tantalum rhodium boride (TaRh2B4) (#71), uniaxial strain ε = -1.5% along [001]
functional: PBEsol
density of electronic states g(E) within roughly 0.2 eV on either side of the Fermi level: 0.216 states/eV per atom
E(ε) − E(0): 3.158 meV atom⁻¹
applied uniaxial stress (σ > 0 for tension): -7.309 GPa

Zr3NiAuCuAl3 (P-6)
functional: vdW-DF2
density of electronic states g(E) within roughly 0.2 eV on either side of the Fermi level: 0.555 states/eV per atom

Nb2S (P4/nmm), +3% uniaxial strain along [110], other dimensions held
functional: rev-vdW-DF2
density of electronic states g(E) within roughly 0.2 eV on either side of the Fermi level: 0.650 states/eV per atom
E(ε) − E(0): 12.38 meV atom⁻¹
applied uniaxial stress (σ > 0 for tension): 7.732 GPa

Mo3S3Se2Te (#156)
functional: rVV10
density of electronic states g(E) within roughly 0.2 eV on either side of the Fermi level: 0.472 states/eV per atom
Voigt–Reuss–Hill shear modulus: 23.88 GPa
polycrystalline Young's modulus (Hill): 61.35 GPa
elastic stiffness coefficient c11: 148.2 GPa
elastic stiffness coefficient c12: 10.89 GPa
elastic stiffness coefficient c13: 26.72 GPa